crystal & case & method & remark & intensity-weighted harmonic frequency ΣI_iω_i/ΣI_i [cm-1] \\
\hline
a-SiO2 surface at a coverage of 4.1 OH/nm² & band of the antisymmetric C-H stretch of CH3 bonded to C (mixed with the antisymmetric C-H stretch of CH3 bonded to N; 3 modes per cell) at the reacting site before the step (O)2Hf(NEtMe)2* + H2O → (O)2Hf(NEtMe)(OH)* + HNEtMe (earlier: Hf(NEtMe)4 binds at O-H and loses NEtMe as HNEtMe, then the grafted group loses NEtMe as HNEtMe to another O-H), 1.5 nm² cell & DFT (PBEsol) & such values missed their lab check in r2SCAN+rVV10; one small patch, and a learned potential made the glass & 3038 \\